DFT results

* monoclinic HfO2 (No. 14), Ni interstitial (Ni_i), direction-averaged, defect charge +2, carrier-phonon scattering not included: r2SCAN + T-matrix and Boltzmann transport (remark: this method missed its lab check on dopants that give free carriers; the defect's scattering is probably a little low; the host's anharmonic force constants fit less well than usual) lattice thermal conductivity at 300 K (1e17 defects/cm³) 13.0 W/(m K), lattice thermal conductivity at 300 K (1e18 defects/cm³) 13.0 W/(m K), lattice thermal conductivity at 300 K (1e19 defects/cm³) 12.8 W/(m K), lattice thermal conductivity at 300 K (1e20 defects/cm³) 11.2 W/(m K), lattice thermal conductivity at 300 K (1e21 defects/cm³) 6.54 W/(m K)
* amorphous Al2O3 layer between TaN(001) electrodes, interface #1: DFT-PBEsol (remark: one small model of the interface; the same calculation in HSE06 failed its lab check) electron barrier from the Fermi level to the oxide's CBM 0.08 eV
* perovskite phase of CaHfO3, (111) film, +2% epitaxial strain, P21/c structure: DD-PBE0 on r2SCAN+rVV10 geometries (remark: not checked against measurements) calculated band gap 6.64 eV
* solid Ru(C10H14)(acac)2 (C10H14 has SMILES CC1=CCC2C=CCC1C2), molecular crystal, space group P21/c, 4 formula units per primitive cell: rev-vdW-DF2 (remark: this method missed its lab check on differences between like compounds; this functional's sublimation energies depend on the pseudopotentials) static sublimation energy (no vibrations) 132.3 kJ/mol, sublimation enthalpy at 298 K (estimated as the static energy minus 2RT) 127.4 kJ/mol, energy to separate the crystal into unrelaxed molecules 136.6 kJ/mol, energy change of a free molecule on relaxing from its shape in the crystal -4.2 kJ/mol
* isolated neutral Cr–Lu atom pair, lowest electronic state obtained, classical binary collision, repulsive part of the potential only, energy in the centre-of-mass frame: scalar-relativistic MP2 (remark: not checked against measurements; less sure, as one determinant describes the pair poorly; far from CCSD(T), as second order isn't enough) momentum-transfer cross section (at 100 eV) 3.72 Å², momentum-transfer cross section (at 300 eV) 2.48 Å², momentum-transfer cross section (at 1000 eV) 1.46 Å², momentum-transfer cross section (at 3000 eV) 0.798 Å²
* non-crystalline TiO2 with 4.1 surface OH groups per square nanometer, methoxo(methyl)bis(methylcyclopentadienyl)hafnium adsorbed, 1.46 nm² supercell: rev-vdW-DF2//r2SCAN+rVV10 (remark: not checked against measurements; one patch of a glass that a learned potential made) molecular adsorption energy (negative if bound) -1.32 eV
* a-Si3N4 with 4.3 NH2/nm² and 4.3 NH/nm², reaction Mo(CO)6 → MoC6O6(NH2)* (in which the surface's Si-N bond parts, with what it took from the surface in brackets) at a full inhibitor layer of benzenethiol (bound by PhSH + NH2* → C6H5S* + NH3; 3.4 per nm²), less one molecule per cell,, supercell area 1.16 nm², p_gas = 10 Pa: transition-state theory on rev-vdW-DF2//r2SCAN+rVV10 (remark: not checked against measurements; its edge-sharing tetrahedra may be unusually reactive; one patch of a glass that a learned potential made; the slab has a lower form; with estimated vibrations) log10 of the rate constant of the reaction from the adsorbed state in s⁻¹ (250 °C) -2.8
* GaAs (No. 216), Sn substituting for Ga at the (111) coherent twin boundary, polar rotation twin boundary, defect charge +1, with respect to the same defect in the bulk on the lower-energy side: HSE06 on r2SCAN geometries (VASP) (remark: not checked against measurements; uncertain by about 0.005 eV from the potential step across the fault) site energy (1.2 Å from the fault's middle towards the anion face, in hexagonal stacking) -0.023 eV, site energy (2.0 Å from the fault's middle towards the cation face, in cubic stacking) -0.014 eV
* H2SO4-mediated In–O bond scission in the In2O3 model cluster In(OH)2(H2O)-OIn(OH)2(H2O) in water, via initial addition of the incoming ligand to the metal, 1 M etchant as a preformed complex, 3 added explicit waters: LC-ωPBE-D3(BJ)/SMD//B3LYP-D4 (remark: this method missed its lab check; includes the metal's uptake of water; the metal may hold too few waters; forms with a further bridge, which can be much lower, were left out) Gibbs energy of the reactant complex relative to the separated reactants (25 °C) -124.3 kJ/mol, Gibbs energy of the first transition state relative to the separated reactants (In-O forms, 25 °C) -109.5 kJ/mol, Gibbs energy of the first intermediate relative to the separated reactants (with the bond whole and a new group other than water on the metal, 25 °C) -152.1 kJ/mol, Gibbs energy of the second transition state relative to the separated reactants (2 H transfers, 25 °C) -110.9 kJ/mol, Gibbs energy of the second intermediate relative to the separated reactants (with the bond whole and a new group other than water on the metal, 25 °C) -112.8 kJ/mol, Gibbs energy of the third transition state relative to the separated reactants (In-O breaks, 25 °C) -96.8 kJ/mol
* stack of α-In2Se3 (fourfold side down), α-In2Se3 (fourfold side down) and α-In2Se3 (fourfold side up) (bottom to top) in AbBcA BcCaB CbAaC stacking, stacking listed bottom to top, anions in uppercase: r2SCAN+rVV10 (remark: not checked against measurements; rough, as the gap is nearly or fully closed) interlayer binding energy (per interface) 16.03 meV/Å², electrostatic potential step (vacuum above minus below) -1065.5 mV, out-of-plane 2D polarization (positive upward) -9.434 pC/m
* a-InGaZnO4 (cooling rate 270 K/ps), Zn atom (bonded to 4 O; 2.47 Å from the defect) at interstitial H (charge +1; as a hydroxyl; nearest metals Zn at 2.5 Å, In at 2.8 Å, In at 2.8 Å, Ga at 3.0 Å and In at 3.1 Å): DFT-r2SCAN (remark: such values missed their lab check; a learned potential made the glass; the sign means little, as η is near 1) quadrupole coupling C_Q of ⁶⁷Zn -20.4 MHz, field-gradient asymmetry η 0.98
* gaseous SiCl(NH3)⁺, singlet, cation of: amminechlorosilicon: ωB97X-D3(BJ) Hirshfeld charge on the Si atom 0.52 e, Hirshfeld charge on the Cl atom 0.00 e, Hirshfeld charge on the ammine ligand 0.47 e
* a-GaZnO (Ga:Zn = 1:1), Zn atom (with a share of the trapped electrons; neighbours O at 1.95, 2.06 and 2.08 Å; nearest metal Zn at 2.41 Å; 2.5 Å from the defect) at interstitial H (charge -1; as a hydroxyl; nearest metals Ga at 2.5 Å, Ga at 2.5 Å, Zn at 2.5 Å, Zn at 2.6 Å and Zn at 2.8 Å): LAK on r2SCAN geometries (remark: such values missed their lab check; a learned potential made the glass; metals trap two of the electrons, and in HSE06 such forms are almost never as stable as charge +1) quadrupole coupling C_Q of ⁶⁷Zn -13.1 MHz, field-gradient asymmetry η 0.70
* RhNiP (No. 129), relaxed using the r2SCAN functional: r2SCAN with spin–orbit coupling ballistic conductance per area (across the (001) plane) 0.225 ×10¹⁵ S/m², ballistic conductance per area (across the (100) plane) 0.251 ×10¹⁵ S/m², ballistic conductance per area (across the (110) plane) 0.241 ×10¹⁵ S/m², ballistic conductance per area (across the (101) plane) 0.241 ×10¹⁵ S/m², ballistic conductance per area (across the (111) plane) 0.239 ×10¹⁵ S/m²
* IrCl(CO)2* dissociation to Ir(CO)2* + Cl* on Si-terminated IrSi(011) (cell axes ordered b < a < c): RPBE//rev-vdW-DF2 (remark: this method puts whole depositions too far uphill) reaction energy (each species adsorbed separately) -0.64 eV
* tetragonal (P42/nmc) Hf0.5Zr0.5O2 with Fe on 18.8% of the cation sites and compensating vacancies on 4.69% of the O sites, stress-free, one quasi-random Hf13Zr13Fe6O61 cell: r2SCAN+rVV10 (remark: not checked against measurements; the tetragonal cell is distorted, and is tetragonal only on average) shortest edge of the pseudocubic cell 5.053 Å, middle edge of the pseudocubic cell 5.078 Å, longest edge of the pseudocubic cell 5.134 Å